Calculated properties

r²SCAN gives Mn5Ir4 (I4/mmm) (at 3 GPa) (remark: not the ground state) a DOS near EF (about ±0.2 eV) of 0.747 states/eV per atom, a spin polarisation of the electronic states near the Fermi level of 41.98 % and a maximum local spin moment of 2.943 μB.

MACE-MPA-0 (machine-learned potential) predicts that MnV2 (I4/mmm) has a Hill shear modulus of 100.3 GPa, a Young's modulus (Voigt–Reuss–Hill average) of 262.2 GPa, an elastic stiffness constant C11 of 406.9 GPa, an elastic stiffness constant C12 of 146.8 GPa, an elastic stiffness constant C13 of 135.4 GPa and an elastic stiffness constant C33 of 388.9 GPa.